{"formula": "YLi2Cl5", "sg": "Cmcm", "xc": "r2SCAN+rVV10 shifted to the HSE06 gap", "real part of the refractive index for E ∥ a at 589 nm": 1.69, "nb(589 nm)": 1.71, "n (E ∥ c, λ = 589 nm)": 1.74}
{"formula": "MgBr2", "sg": "R-3m", "xc": "r2SCAN+rVV10 shifted to the HSE06 gap", "n⊥c (λ = 589 nm)": 1.88, "n (E ∥ c, λ = 589 nm)": 1.85}